{"compound": "S (sulphur)", "space_group": "P3_221", "system": "+3% (11-20) biaxial strain", "method": "r2SCAN", "calculated minimum vertical band gap [eV]": 2.370}
{"compound": "ReFe2Al", "space_group": "F-43m", "method": "SevenNet-0 (machine-learned potential)", "lowest optical phonon frequency at Γ (imaginary shown as negative) [1/cm]": 129.4}
{"compound": "Pb3Hg3S4Te2", "space_group": "P3m1", "method": "HSE06", "calculated minimum vertical band gap [eV]": 0.156}
{"compound": "ordered Ge0.5Sn0.25Si0.25O2", "space_group": "Pmmm", "system": "uniaxial [001] strain of -1%", "method": "r2SCAN", "directionally averaged hole effective mass (harmonic mean) [m0]": 1.442, "ΔE vs. the undeformed cell [meV atom⁻¹]": 1.650, "uniaxial tensile stress (negative in compression) [GPa]": -4.958}
{"compound": "SnTiO4", "space_group": "Cc", "method": "rigid-ion Morse (force field)", "remark": "doubtful", "volume per atom [Å^3/atom]": 26}
{"compound": "SrCa2In2As4", "space_group": "P1", "system": "P1 order", "method": "PET-OMAD-S (machine-learned potential)", "volume per atom [Å^3/atom]": 28}
{"compound": "Pt4Cd3Al", "space_group": "I4/mmm", "method": "r²SCAN+SOC", "density of states within about 0.2 eV of the Fermi energy [states/eV per atom]": 0.238}
{"compound": "Mg4Pt2PdAg", "space_group": "R-3m", "method": "r2SCAN", "B_0 [GPa]": 108}
{"compound": "Ti2ZnGa", "space_group": "P4/mmm", "method": "PBEsol", "density of states within about 0.2 eV of the Fermi energy [states/eV per atom]": 0.915, "mean Fermi velocity ⟨v_F⟩ [10⁵ m/s]": 2.600, "G_H [GPa]": 57.27, "VRH Young's modulus [GPa]": 149.4, "C11 [GPa]": 184.0, "C12 [GPa]": 80.93}
{"compound": "PbBi2O6", "space_group": "P-31m", "method": "rMS-RPBEl", "average electron effective mass [m0]": 0.37}
{"compound": "Cd2Hg4S3Se3", "space_group": "P3m1", "method": "PET-OMat-S (machine-learned potential)", "volume per atom [Å^3/atom]": 29}
{"compound": "AlGa5N5As", "space_group": "P-6m2", "method": "PET-OMat-S (machine-learned potential)", "remark": "doubtful: it includes the strain energy of another functional's geometry", "formation energy [eV atom⁻¹]": 0.2}